Calculated properties

ωB97X-D3(BJ) run on product-complex minimum on the gas-phase potential energy surface for MoOF4 + Si(NH2)3 → MoF4 + Si(O)(NH2)3, doublet; second reactant: a molecular model of a K centre, which is a threefold Si with an unpaired electron; surface modeled: silicon nitride finished: r(Mo–O) of the scissile bond = 1.85 Å, MBO of the Mo–O bond that breaks in the reaction = 1.02, Si–O separation for the bond created by the reaction = 1.66 Å, Si-O MBO (bond formed on reaction) = 1.04
ωB97X-D3(BJ) run on gaseous MoO2, name: molybdenum dioxide finished: center–ligand internuclear distance R(Mo–O) = 1.682 Å, O–Mo–O valence angle = 116 deg
ωB97X-D3(BJ) run on the gas-phase reaction MoF6 + C6H5OH → Mo(OC6H5)F5 + HF, second reactant: a molecular model of a phenolic hydroxyl; surface modeled: an oxidised carbon mask, or a resist finished: distance between the newly bonded Mo and O atoms in the first product = 1.80 Å, Mo–O Mayer bond order in the first product (new bond) = 1.08, Hirshfeld charge q(Mo) in the first product = 1.08 e, new H–F bond length in the second product = 0.93 Å, H–F Mayer bond order in the second product (new bond) = 0.97
ωB97X-D3(BJ) run on gaseous MoOCl(NEt2)⁻, doublet, anion of: chloro(diethylamido)oxomolybdenum finished: internuclear separation R(Mo–O) = 1.680 Å, internuclear separation R(Mo–Cl) = 2.364 Å, internuclear separation R(Mo–N) = 2.003 Å, θ(Cl–Mo–N) = 116 deg, θ(Cl–Mo–O) = 121 deg, θ(N–Mo–O) = 123 deg
ωB97X-D3(BJ) run on intermediate of the gas-phase reaction MoOF4 + Si(NH2)3 → MoF4 + Si(O)(NH2)3, doublet, with both the old and the new bonds; second reactant: a molecular model of a K centre, which is a threefold Si with an unpaired electron; surface modeled: silicon nitride finished: r(Mo–O) of the scissile bond = 1.76 Å, MBO of the Mo–O bond that breaks in the reaction = 1.20, Si–O separation for the bond created by the reaction = 1.74 Å, Si-O MBO (bond formed on reaction) = 0.78
B3LYP-D4/C-PCM run on the second intermediate in the aqueous cleavage of the Mo-O bond of MoO2(OH)-OMoO2OH (a cluster model of MoO3) by HO2⁻ (keeping its O-O bond), 3 further explicit waters, etchant at 1 mol/L, a path on which the metal first binds the new group; at this point: with the bond whole and a new group other than water on the metal finished: length of the Mo–O bond to the leaving group = 1.909 Å